First-principles data

crystal  symmetry  functional  formation energy from the elements [eV per atom]
Sr2Cu2Hg  #166  PBEsol  -0.2
AcGeTe4  #31  r²SCAN+D4  -0.8
NaNbTeS  R3m  r2SCAN  -1.1
Sr2InN  Cmcm  PBEsol  -0.6
CdInCl3  Pnma  HSE06+D3  -1.2
CsAgHg3O4  #111  r2SCAN  -0.6
WSi2As2P2  R3m  r²SCAN+rVV10  -0.2
KGeBr2F  P21/m  r²SCAN+rVV10  -1.6